First-principles data

| Formula | Symmetry | Method | Result |
|---|---|---|---|
| MoFeCsO5 | P31 | r2SCAN | net magnetic moment μ 0.00 μB/atom |
| NaSbF6 | Fm-3m | r2SCAN | B_0 25 GPa |